First-principles data

HSE06 (relaxed in HSE06) run on F on O's site in amorphous InGaZnO4 of low density (4.75 g/cm³), at an O site originally bonded to Ga at 1.83 Å, Ga at 1.85 Å, Zn at 1.90 Å, Fermi level at the conduction band minimum, against ½F2 and ½O2 (remark: a learned potential made the glass; not checked against measurements; one site in one model) finished: formation energy in charge state +1 = -0.49 eV, formation energy in charge state -1 = 0.18 eV
rev-vdW-DF2 run on CH2NCH adsorbed on Ru/Si-terminated CsCl-type RuSi(110) (remark: this method missed its lab check) finished: formation energy referenced to gas-phase CH4, NH3 and H2 = 3.06 eV
RPBE//rev-vdW-DF2 run on CH3C(CH)CH3_ads on ruthenium (10-15) (remark: the same calculation in rev-vdW-DF2 missed its lab check) finished: formation energy relative to CH4(g) and H2(g) = 3.45 eV
hybrid DFT (HSE06) run on substitutional F at the O site in a-InGaZnO with In:Ga:Zn = 1:1:2, E_F at CBM, vs. ½F2 and ½O2, original O-site coordination: 1 Ga (1.82 Å) + 2 Zn (1.96, 1.97 Å) (remark: a learned potential made the glass; not checked against measurements; one site in one model) finished: formation energy in charge state +1 = -0.65 eV, formation energy in charge state -1 = 1.30 eV
optB88-vdW//rev-vdW-DF2 run on CCHCHCH(O)CC_ads on molybdenum (321) (remark: the same calculation in rev-vdW-DF2 missed its lab check) finished: formation energy referenced to gas-phase CH4, H2O and H2 = 4.62 eV
r²SCAN+rVV10//rev-vdW-DF2 run on SiH2OCH(CH3)2 adsorbed on Si-terminated C54-TiSi2(111) (remark: the same calculation in rev-vdW-DF2 missed its lab check) finished: E_f (vs. CH4(g), H2O(g), SiH4(g), H2(g)) = 0.71 eV
HISS run on O interstitial in amorphous In-Ga-O (In:Ga = 1:2), at a site where it rests at charge 0 as a peroxide ion, with O bonded to Ga at 1.97 Å, Ga at 1.99 Å, and O bonded to Ga at 2.13 Å, In at 2.23 Å, Fermi level at the conduction band minimum, against ½O2 (remark: a learned potential made the glass; not checked against measurements, and a related check on crystals missed; a single hole may be bound too weakly; one site in one model) finished: formation energy in charge state -1 = 0.29 eV
HSE06 (relaxed in HSE06) run on N2 molecule at an interstitial site in amorphous InGaZnO with an In:Ga:Zn ratio of 3:1:1, at a site next to a void, relaxing in charge state 0 to molecular N2 with one N not bonded to any metal and the other bonded to In at 2.59 Å, Fermi level at the CBM, relative to N2 gas (remark: a learned potential made the glass; not checked against measurements; without dispersion; one site in one model) finished: formation energy in charge state 0 = 1.70 eV
HSE06 (relaxed in HSE06) run on interstitial N2 in amorphous In-Zn-O (In:Zn = 2:1), void-adjacent site where it sits as molecular N2 in charge state 0, neither N bonded to a metal, E_F at the CBM, relative to N2 gas (remark: a learned potential made the glass; not checked against measurements; without dispersion; one site in one model) finished: formation energy in charge state 0 = 0.76 eV
optB88-vdW//rev-vdW-DF2 run on CHNCH adsorbed on the Si-terminated (112) surface of tetragonal MoSi2 (remark: the same calculation in rev-vdW-DF2 missed its lab check; the surface itself rearranges) finished: formation energy referenced to gas-phase CH4, NH3 and H2 = 3.24 eV
r²SCAN+rVV10//rev-vdW-DF2 run on ScCl2 adsorbed on Al3Sc(111) exposing both Al and Sc atoms (remark: the same calculation in rev-vdW-DF2 missed its lab check) finished: reaction energy of formation from solid scandium, gaseous HCl and gaseous H2 = -5.19 eV
RPBE//rev-vdW-DF2 run on ring-closed CH(SiCl)CHCHCHCH adsorbed on the silicon-terminated (111) face of NiSi2 (remark: the same calculation in rev-vdW-DF2 missed its lab check) finished: E_f (vs. HCl(g), SiH4(g), CH4(g), H2(g)) = 5.93 eV
rev-vdW-DF2 run on cyclo[CCHCHCHCHCH] adsorbed on Al-terminated RuAl(100) (remark: this method missed its lab check) finished: formation energy relative to CH4(g) and H2(g) = 6.11 eV
optB88-vdW//rev-vdW-DF2 run on Al(N(CH3)2)F adsorbed on Al-terminated γ-TiAl(110) (remark: the same calculation in rev-vdW-DF2 missed its lab check) finished: formation energy with Al(s), CH4(g), NH3(g), HF(g) and H2(g) as reference species = -1.79 eV
HISS run on H interstitial close to the Ge(001)/GeO2 interface, 4.2 Å into the Ge from interface 1, bonded to 2 Ge at charge +1, bonded to 1 Ge at charge -1, Fermi level at the VBM of Ge, against H2 molecules (remark: one site in one model; its rebonding leaves an atom further out short of a bond; not checked against measurements) finished: defect formation energy in charge state -1 = 2.17 eV
DD-PBE0 run on Cl on O's site in amorphous In-Ga-Zn oxide (In:Ga:Zn = 1:2:1), at an O site originally bonded to Ga at 1.84 Å, Ga at 1.87 Å, Zn at 2.33 Å, Fermi level at the conduction band minimum, against ½Cl2 and ½O2 (remark: a learned potential made the glass; not checked against measurements; one site in one model) finished: formation energy in charge state +1 = 1.59 eV, formation energy in charge state -1 = 2.47 eV